[rev-vdW-DF2] gaseous Co(C5Me5)(cod), from the crystal with space group P21/c, 4 formula units per primitive cell: dipole moment μ = 1.66 D, mean r(Co–C) = 2.048 Å
[rev-vdW-DF2] Sn-substituted Mo3Si(110) (Si-terminated, one Si → Sn, site depth 3.2 Å) (remark: this method missed its lab check on pure metals): substitutional defect formation energy with chemical potentials from solid α-Sn and solid Si = 1.69 eV
[r2SCAN] HfZrO4 (space group Pc), Al on Hf's site next to interstitial H, polar orthorhombic phase, Hf and Zr in alternate (001) planes, charge 0, C1 symmetry, local vibrational mode: the highest of 2, mainly a stretch of O-H: deuterium isotopic shift Δν in the harmonic approximation (D substituted for the defect H) = -951.7 cm⁻¹, harmonic frequency ratio r = ω(H)/ω(D) for deuterium substitution of the defect's hydrogen = 1.375, harmonic isotopic shift on replacing ¹⁶O with ¹⁸O at a site 0.98 Å from the defect's H = -10.8 cm⁻¹
[r2SCAN] ZrSiO4 (space group I41/amd), vacancy of O next to interstitial H, charge -1, C1 symmetry, atom: the defect's H, with 2 Zr, 3 O and 1 Si as neighbours: largest wavenumber from the one-atom partial Hessian (rest of the lattice frozen) = 1469 cm⁻¹, middle principal Einstein frequency of the atom with the rest of the lattice held fixed = 1050 cm⁻¹, single-atom vibrational frequency in the softest direction with all other atoms frozen = 904 cm⁻¹